Computed values

With DFT (LDA), we obtain for ordered Sr₀.₇₅Ca₁.₂₅NF (Cm) a calculated band gap E_g of 1.6 eV.
Calculations on HfTiPd (P4/nmm) (keeping the HfTiCu lattice) with hybrid DFT (HSE06) yield a calculated band gap E_g of 0.0 eV.
Calculations on Ba2Lu2O5 (P4/mmm) with r2SCAN+D4 yield a reciprocal of the direction-averaged inverse hole effective mass of 1.610 m_0.
Calculations on AlB₆N₄P₃ (R3m) (under biaxial strain of +3% in the (0001) plane) with MACE-MPA-0 (machine-learned potential) yield a lowest Γ-point phonon frequency excluding acoustic modes (imaginary reported as negative) of 80.42 cm-1.
Calculations on ordered BaGaAlSe₂.₅S₁.₅ (P1) with DD-r2SCANH yield a calculated band gap E_g of 3.9 eV.
With hybrid DFT (HSE06), we obtain for L12 PtCu₃ (uniaxial strain ε = +3% along [110]) (remark: without LO-TO splitting) a highest optical phonon frequency at Γ of 223 cm-1.
Calculations on In₂AlSbAs₂ (Cm) with PET-OMAD-S (machine-learned potential) yield an atomic volume of 28 Å3/atom.
Calculations on Cu₂Ga₃ (P3̄m1) (uniaxial strain ε = +0.75% along [0001]) with DFT (r2SCAN) yield a length of lattice vector a of 4.148 angstrom, a cell parameter along the c axis of 5.031 angstrom, a theoretical density of 7.449 g/cm3, an average nearest-neighbour interatomic distance of 2.477 angstrom, a shortest Cu nearest-neighbour distance of 2.470 angstrom and a longest Cu bond length in the first coordination shell of 2.814 angstrom.
Calculations on Rh3Zn2Sb (P-3m1) (+3% uniaxial strain along [11-20]) with DFT-PBEsol yield an atomic volume of 14 Å3/atom.
With PET-MAD-S 1.6 (machine-learned potential), we obtain for K₂ScF₅ (P4/mmm) a lowest Γ-point phonon frequency excluding acoustic modes (imaginary reported as negative) of -52.89 cm-1.
Calculations on thallium astatide (Fm3̄m) with DFT-PBEsol yield a low-frequency dielectric constant of 20.
Calculations on La₂Ni₂O₃N (Fmmm) with DFT (r2SCAN) yield a total magnetic moment per atom of 0.2 μ_B/atom.
Calculations on TaIr₄Al₅ (P4/mmm) with DFT (r2SCAN) yield a DOS near E_F (about ±0.2 eV) of 0.206 states/eV per atom.
Calculations on Ba₃Ti₂O₇ (I4/mmm) with vdW-DF-C09 (remark: doubtful: it includes the strain energy of another functional's geometry) yield an E_form of -3.4 eV per atom.
With DFT (r2SCAN), we obtain for ordered AlAs₀.₅Sb₀.₅ (I4̄2d) an atomic volume of 26 Å3/atom.
Calculations on As₂OSeS (P1) with PET-MAD-S 1.6+D3(BJ) (machine-learned potential) yield an atomic volume of 22 Å3/atom.